Simulation summary

We ran r²SCAN+rVV10 on cubic ScMgAu2 (Fm-3m) and found that its net magnetic moment μ is 0.00 μB per atom.

When CsIr2P2 (I4/mmm) is calculated with DFT (r2SCAN), the net magnetic moment μ is 0.00 μB per atom.

When tetragonal NbNi2Si2 (I4/mmm) is calculated with DFT (r2SCAN), the net magnetic moment μ is 0.00 μB per atom.

When orthorhombic Tl2Zn3Se4 (Amm2) is calculated with r²SCAN+rVV10, the net magnetic moment μ is 0.00 μB per atom.

When rhombohedral Tb2AlC2H (R-3m) is calculated with DFT (r2SCAN) (remark: 4f moments left out), the net magnetic moment μ is 0.00 μB per atom.

When rhombohedral WTeO6 (R-3) is calculated with r²SCAN+D4, the net magnetic moment μ is 0.00 μB per atom.

When tetragonal SrZnSnS4 (I-4) is calculated with DFT (r2SCAN), the net magnetic moment μ is 0.00 μB per atom.

When NiAgSb2 (P-3m1) is calculated with DFT (r2SCAN), the net magnetic moment μ is 0.00 μB per atom.

We ran DFT (r2SCAN) on rhombohedral RbKSi2H6 (R-3m) and found that its net magnetic moment μ is 0.00 μB per atom.

When orthorhombic Re2Os2Ir (Cmcm) is calculated with DFT (r2SCAN), the net magnetic moment μ is 0.00 μB per atom.

We ran DFT (r2SCAN) on hexagonal LaCl3 and found that its net magnetic moment μ is 0.00 μB per atom.

We ran DFT (r2SCAN) on orthorhombic MoNiB (Pnma) and found that its net magnetic moment μ is 0.00 μB per atom.

We ran DFT (r2SCAN) on rhombohedral In(OH)3 (R-3) and found that its net magnetic moment μ is 0.00 μB per atom.

We ran DFT (r2SCAN) on BaPd2Ga2 (P4/nmm) and found that its net magnetic moment μ is 0.00 μB per atom.

When hexagonal RbCdPO4 (P6_3) is calculated with r²SCAN+rVV10, the net magnetic moment μ is 0.00 μB per atom.

We ran r²SCAN+rVV10 on Cd3PCl3 (Pm-3m) and found that its net magnetic moment μ is 0.00 μB per atom.

When tetragonal KRhAsF (P4/mmm) is calculated with r²SCAN+rVV10, the net magnetic moment μ is 0.00 μB per atom.

We ran DFT (r2SCAN) on monoclinic La2Ru2Al (C2/c) and found that its net magnetic moment μ is 0.00 μB per atom.

We ran DFT (r2SCAN) on hexagonal EuPdCu4 (P-6m2) and found that its net magnetic moment μ is 1.17 μB per atom.

We ran DFT-PBE on tetragonal La2Ag (I4/mmm) and found that its net magnetic moment μ is 0.00 μB per atom.

We ran r²SCAN+rVV10 on rhombohedral NaInBr2 (R-3m) and found that its net magnetic moment μ is 0.00 μB per atom.

We ran DFT (r2SCAN) on tetragonal ThMn2Ge2 (I4/mmm) and found that its net magnetic moment μ is 0.00 μB per atom.

We ran vdW-DF3-opt2 on rhombohedral La2GeI2 (R-3m) and found that its net magnetic moment μ is 0.00 μB per atom.

When rhombohedral ScGa3O6 (R3) is calculated with DFT (r2SCAN), the net magnetic moment μ is 0.00 μB per atom.